Compound  Case  Functional  Remark  Electronic reaction energy [eV]  Reaction free energy with each gas at 1 bar (200 °C) [eV]  Reaction free energy with each gas at 1 bar (300 °C) [eV]  Reaction free energy with each gas at 1 bar (400 °C) [eV]
reaction MoOCl4(g) + 2 chd(g) → Mo(s) + 2 C6H6(g) + 1/2 O2(g) + 4 HCl(g)  chd: 1,3-cyclohexadiene  r2SCAN+rVV10//rev-vdW-DF2  this method missed its lab check, putting depositions too far uphill  2.91  0.36  -0.09  -0.54
the reaction Rh(acac)3(g) + 3 AlH3(N(CH3)3)(g) → Rh(s) + 3 AlH2(acac)(g) + 3 N(CH3)3(g) + 3/2 H2(g)  acac: acetylacetonate  RPBE//rev-vdW-DF2  this method missed its lab check, putting depositions too far uphill  -4.72  -7.52  -8.04  -8.57